DFT results

When a (101)-oriented CoCu8 surface (space group No. 139) (thickness t = 9.7 Å) is calculated with r2SCAN, the density of states within about 0.2 eV of the Fermi energy is 0.376 states/eV per atom, the spin polarisation in the vicinity of the Fermi level is -13.55 % and the maximum local spin moment is 1.950 μB.
We ran PBEsol on a (110)-oriented Al4Si surface (space group No. 87) (thickness t = 13.2 Å) and found that its work function φ is 4.20 eV.
We ran r2SCAN+SOC on HfSi2Ti2 (space group No. 127) and found that its density of states within about 0.4 eV of the Fermi energy is 0.668 states/eV per atom.
When BiSb5Se3Te6 (space group No. 156) is calculated with r2SCAN+rVV10, the computed largest spacing between adjacent energy levels near the Fermi level is 0.292 eV and the computed energy gap between occupied and unoccupied states is 0.292 eV.
When a Mg-for-Sb substitution (MgSb) (5-fold site) in a sheet of FInS4Sb2 (1 in every 8 substituted) is calculated with r2SCAN (remark: doubtful), the IP is 5.95 eV.
We ran r2SCAN+D4 on a substitutional B impurity at the Zn site (site 2 of 6) in rhombohedral Cd1 S7 Zn6 (space group No. 160) (1 out of 18) and found that its computed largest spacing between adjacent energy levels near the Fermi level is 1.706 eV and its computed energy gap between occupied and unoccupied states is 0.000 eV.
We ran M06-SX on AlCN2Ti4 (space group No. 194) and found that its density of states within about 0.4 eV of the Fermi energy is 0.251 states/eV per atom.
We ran PBEsol on P substituting for O (site 3 of 3) in Na2TeO3 (space group P21/c) (1 in 24) and found that its total magnetization of the cell is 1 μB and its maximum local spin moment is 0.314 μB.
When a (110)-oriented Fe4Hf5Mn surface (space group No. 123) (thickness t = 4.4 Å) is calculated with r2SCAN, the E_surf is 2.00 J m-2.
We ran r2SCAN+rVV10 on AgSO4 (space group P-1) and found that its density of states within about 0.4 eV of the Fermi energy is 0.316 states/eV per atom.
When a neutral Sn-on-Te antisite defect (SnTe) in SnTe2 (tin ditelluride) (space group No. 164) (Te-rich limit, 27-atom supercell) is calculated with PET-MAD-S 1.6 (machine-learned potential) (remark: doubtful: it includes the strain energy of another functional's geometry), the defect formation enthalpy ΔHf is 0.71 eV.
When a Zn-for-Ge substitution (ZnGe) in Fe2Ge2Yb (space group No. 139) (1 in every 10 substituted) is calculated with r2SCAN, the a is 3.877 angstrom, the unit-cell edge length c is 11.02 angstrom, the average distance from the dopant site to its 5 nearest neighbors is 2.463 angstrom and the atomic volume change ΔΩ/Ω0 is -0.189 %.
When a Sb-for-Mo substitution (SbMo) in MoNTa (space group No. 129) (1 in every 8 substituted) is calculated with r2SCAN, the a is 3.063 angstrom, the unit-cell edge length c is 8.021 angstrom, the mean shortest interatomic distance from the doping site is 2.615 angstrom and the atomic volume change ΔΩ/Ω0 is 1.706 %.
When a (100)-oriented CdHgSe5Zn3 surface (space group No. 44) (thickness t = 6.2 Å) is calculated with SevenNet-l3i5 (machine-learned potential), the E_surf is 0.30 J m-2.
We ran r2SCAN on Cd2PoSe (space group No. 122) and found that its electron effective mass m* is 0.03 m_0.
When a Gd-for-In substitution (GdIn) in InNTi2 MAX phase (1 in every 8 substituted) is calculated with PBEsol, the a is 3.063 angstrom, the unit-cell edge length c is 14.02 angstrom, the average distance from the dopant site to its 12 nearest neighbors is 3.050 angstrom and the atomic volume change ΔΩ/Ω0 is 1.604 %.
When the (10-10) facet of Mo2C (dimolybdenum carbide) (space group No. 162) (thickness t = 4.5 Å) is calculated with HSE06 (remark: doubtful: it includes the strain energy of another functional's geometry), the E_surf is 3.36 J m-2.
We ran r2SCAN on La2O6PtZn (space group No. 148) and found that its computed largest spacing between adjacent energy levels near the Fermi level is 2.202 eV and its computed energy gap between occupied and unoccupied states is 2.202 eV.
When a neutral Al-on-Mg antisite defect (AlMg) in AlCuMg3PtY3 (space group No. 143) (27-atom supercell, referenced to the pure elements) is calculated with r2SCAN, the defect formation enthalpy ΔHf is -0.69 eV.
When a neutral Se vacancy (site 1 of 5) in In2Ga2Se5Te (space group P1) (30-atom cell, from the pure elements) is calculated with r2SCAN+D3(BJ), the defect formation enthalpy ΔHf is 1.11 eV.
When PtNiC6N6 (space group Fm-3m) is calculated with PBEsol, the computed largest spacing between adjacent energy levels near the Fermi level is 1.762 eV and the computed energy gap between occupied and unoccupied states is 1.762 eV.
When an As-for-P substitution (AsP) in C2InNb4P (space group No. 187) (1 in every 4 substituted) is calculated with SOGGA, the substitutional energy is 0.78 eV.
When a (100)-oriented Ag2HgI2S surface (space group No. 36) (thickness t = 6.8 Å) is calculated with r2SCAN+rVV10, the E_vac − E_CBM is 4.07 eV.
We ran r2SCAN on a (11-20)-oriented AlAs4B3 surface (space group No. 160) (thickness t = 7.0 Å) and found that its IP is 5.34 eV.